DFT results

Formula; Space group; Theory; Alloy formation enthalpy from the P-6m2 parent compounds TaPbSe2 and TaPbS2 [meV/atom]
Ta3Pb3SeS5; P31m; DFT (PBE); 1.265